DFT results

* YNaF4 [No. 166]: GW (G₀W₀@PBE) calculated Eg (direct) 10.12 eV
* HfF2I2 [Cmmm]: PBE+D3(BJ) calculated Eg (direct) 1.613 eV